ωB97M-V/C-PCM//B3LYP-D4 run on cleavage, in aqueous solution, of the Si-N bond of the cluster Si(NH2)2(OH)-NHSiH3 (representing silicon nitride) by NH2OH acting through its O atom, second alternative to the lowest reaction path found, via an associative mechanism, 3 extra explicit waters, c(etchant) = 1 mol/L (remark: this method missed its lab check; rough, as a constrained structure stands in for a saddle; ωB97M-V's Si-N barriers are far below those from measured etch rates) finished: Gibbs energy barrier at 25 °C (largest rise from the reactants or any minimum reached first) = 76.9 kJ/mol
r²SCAN run on cubic Al3InP4 [P-43m], interstitial tantalum, ordered alloy (remark: the spin is unsure; a lower state may be missing) finished: local moment on the Ta atom (charge +2, in its PAW sphere) = 1.49 μB, local moment on the Ta atom (charge +1, in its PAW sphere) = 1.00 μB, local moment on the Ta atom (charge 0, in its PAW sphere) = 0.52 μB
transition-state theory on r²SCAN+rVV10 run on a single In adatom at an A step (with a square microfacet) of Ir(111) (remark: this method missed its lab check on barriers) finished: rate per path of hopping along the step's foot (25 °C) = 4500 s⁻¹, rate per path of hopping along the step's foot (100 °C) = 270000 s⁻¹, rate per path of hopping along the step's foot (250 °C) = 2.9e+07 s⁻¹, rate per path of hopping along the step's foot (400 °C) = 3.9e+08 s⁻¹
r²SCAN run on GaAs [F-43m], P on As's site at the As core of the 90° Shockley partial, Burgers vector 1/6⟨112⟩, line along ⟨110⟩, glide plane (111), core structure: glide set, with the double-period reconstruction, one defect per 16.0 Å of line finished: distance from P to its nearest atom (in the bulk, charge 0) = 2.39 Å, Löwdin charge of P (in the bulk, charge 0) = -0.07 e, relaxation volume (in the bulk, charge 0) = -5.4 Å³
HSE06-D3(BJ)//r²SCAN+rVV10 with a CCSD(T) cluster correction run on α-cristobalite SiO2(101) with 4.9 single silanols per nm², reaction O-H* + BCl3 + NMe3 → O-BCl2* + NMe3·HCl (first ligand exchange), 1.63 nm² cell (remark: r2SCAN+rVV10 missed its lab check on barriers; a higher saddle may lie on the way; other bonds change too) finished: activation barrier (from the adsorbed state) = 1.00 eV, transition-state energy (relative to the separated reactants) = -1.29 eV, reverse barrier (from an intermediate) = 1.63 eV, overall barrier (largest rise from any state to a later one, desorption included) = 1.59 eV
GGA-PBEsol run on cubic W [Pm-3n], A15 phase, pure shear stress on the (001) plane in the [110] direction (remark: past the first instability in r2SCAN) finished: true shear stress (at 45.5% shear strain) = 22.0 GPa
PBEsol ΔSCF on r²SCAN+rVV10 geometries run on hydroxylated α-Al2O3(0001), with 15.3 bridging OH per nm², surface O atom (bonded to 2 Al, and to Zr of the adsorbate; 0.1 Å above the adsorbate-free surface's top heavy atom; one of 2 alike) beside the adsorbed product of the step O-H* + O-Zr(C5H5)(NMe2)2* → (O)2Zr(C5H5)(NMe2)* + HNMe2 (earlier: ZrCp(NMe2)3 binds at O-H and loses NMe2 as HNMe2), coverage 0.73 per nm² (remark: its lab check passed, but had no case like this; the product may have lower forms) finished: core-level O 1s binding energy (from the vacuum level of the adsorbate-free surface, calibrated to one measured line) = 534.08 eV, core-level O 1s binding-energy shift (relative to the substrate's own line) = -0.26 eV
binary-encounter-Bethe (BEB) theory on G0W0 levels//ωB97X-D3(BJ) run on gaseous ZnCl(OAc), name: (acetato)chlorozinc (remark: not checked against measurements) finished: electron energy at the peak of the ionization cross section = 90 eV
optB88-vdW//rev-vdW-DF2 run on CH2OH on the Si-terminated ZrSi2(021) surface (axes c < a < b) (remark: the same calculation in rev-vdW-DF2 missed its lab check) finished: formation energy (against CH4(g), H2O(g) and H2(g)) = 0.27 eV
harmonic transition-state theory on rev-vdW-DF2 run on dissociation of adsorbed CH3CH2I into adsorbed CH2CH2I and H on PF3-precovered Ru(0001) (2.9 PF3 per nm²), 1.02 nm² surface supercell (remark: this method missed its lab check on clean surfaces' barriers; any barrier to entering the layer is left out) finished: log10 of the reaction probability per collision from the gas (300 °C, if the layer doesn't block it) = 0.0
LC-ωPBE run on SiO2 on Si0.5Ge0.5(001) with the in-plane lattice parameter of the Si0.5Ge0.5 fixed to that of Si, Si dangling bond (backed by two Si and one Ge, a centre of the Pb family) near the interface, 0.9 Å into the Si0.5Ge0.5 from interface 1, total charge 0, reaction: Si• + HCl → Si-Cl + H (remark: one path at one site in one model; a route with other bond changes is lower; the released atom ends up bonded, not free; the products have a lower arrangement; not checked against measurements) finished: reverse barrier = 1.11 eV
HSE run on ZrHfO4 [Cmmm], platinum on the zirconium site finished: distance from the Pt atom to its nearest neighbour, O (charge -1) = 2.05 Å, displacement of the Pt atom from the lattice site (charge -1) = 0.00 Å, distance from the Pt atom to its nearest neighbour, O (charge -2) = 2.06 Å, displacement of the Pt atom from the lattice site (charge -2) = 0.00 Å, distance from the Pt atom to its nearest neighbour, O (charge -4) = 1.97 Å, displacement of the Pt atom from the lattice site (charge -4) = 1.31 Å